DFT results

BEEF-vdW gives cubic TaIrSi (space group F-43m) (-4.5% uniaxial strain along [111], other dimensions held) a strain energy of 42.08 meV atom⁻¹ and an applied uniaxial stress (σ > 0 for tension) of -17.61 GPa.

GGA-PBEsol predicts that tetragonal AlBP2 (space group P-4m2) (+0.5% biaxial strain in the (001) plane) has a strain energy of 0.484 meV atom⁻¹ and a ⟨σ_∥⟩ (tension positive) of 1.029 GPa.

rigid-ion Morse (force field) predicts that titanite-type CaGe2O5 (space group C2/c) (-2% uniaxial strain along [010]) has a strain energy of 3.329 meV atom⁻¹ and an applied uniaxial stress (σ > 0 for tension) of -4.430 GPa.

LDA predicts that HfSe2 (space group R-3m) (-3% biaxial strain in the (0001) plane) has a strain energy of 16.64 meV atom⁻¹ and a ⟨σ_∥⟩ (tension positive) of -4.036 GPa.

GGA-PBEsol gives orthorhombic SrO2 (space group Cmcm) (+2.25% uniaxial strain along [001], other dimensions held) a strain energy of 4.162 meV atom⁻¹ and an applied uniaxial stress (σ > 0 for tension) of 3.343 GPa.

GGA-PBEsol gives rhombohedral Ti2Ge5C7 (space group R3m) (-1.2% biaxial strain in the (0001) plane) a strain energy of 4.646 meV atom⁻¹ and a ⟨σ_∥⟩ (tension positive) of -5.182 GPa.

HSE06 predicts that tetragonal YFe2GeSi (space group I4mm) (+0.75% biaxial strain in the (001) plane) (remark: doubtful) has a strain energy of 1.478 meV atom⁻¹ and a ⟨σ_∥⟩ (tension positive) of 1.598 GPa.

MACE-MPA-0 (machine-learned potential) predicts that rhombohedral NiZrO3 (space group R-3) (+0.5% biaxial strain in the (10-10) plane) has a strain energy of 0.429 meV atom⁻¹ and a ⟨σ_∥⟩ (tension positive) of 1.155 GPa.

PET-OMAD-S (machine-learned potential) predicts that CaZrPbO5 (space group P-1) (+1.2% uniaxial strain along [100]) has a strain energy of 0.861 meV atom⁻¹ and an applied uniaxial stress (σ > 0 for tension) of 1.616 GPa.

SevenNet-l3i5 (machine-learned potential) gives monoclinic ordered Cs0.5K0.5AgO2 (space group C2) (-3% biaxial strain in the (001) plane, other dimensions held) a strain energy of 7.234 meV atom⁻¹ and a ⟨σ_∥⟩ (tension positive) of -1.757 GPa.

GGA-PBEsol gives Ti2PtNiGe2 (space group R3m) (-1% uniaxial strain along [0001]) a strain energy of 1.154 meV atom⁻¹ and an applied uniaxial stress (σ > 0 for tension) of -2.319 GPa.

rigid-ion Morse (force field) gives Mg3ZnO4 (space group R-3m) (+0.8% uniaxial strain along [1-100]) a strain energy of 0.484 meV atom⁻¹ and an applied uniaxial stress (σ > 0 for tension) of 2.059 GPa.

PET-MAD-S 1.6 (machine-learned potential) gives hexagonal Hf2InN (space group P6_3/mmc) (+1% biaxial strain in the (11-20) plane) a strain energy of 2.579 meV atom⁻¹ and a ⟨σ_∥⟩ (tension positive) of 2.450 GPa.

PET-OMAD-S+D3(BJ) (machine-learned potential) gives rhombohedral MgAgCl3 (space group R-3) (+3% biaxial strain in the (0001) plane) a strain energy of 2.673 meV atom⁻¹ and a ⟨σ_∥⟩ (tension positive) of 1.626 GPa.

PET-OMAD-S+D3(BJ) (machine-learned potential) gives zinc-blende InSb (space group F-43m) (+3% biaxial strain in the (001) plane, other dimensions held) a strain energy of 17.27 meV atom⁻¹ and a ⟨σ_∥⟩ (tension positive) of 2.712 GPa.

GGA-PBEsol gives α-V2O5 (+1.5% biaxial strain in the (100) plane) a strain energy of 1.762 meV atom⁻¹ and a ⟨σ_∥⟩ (tension positive) of 1.422 GPa.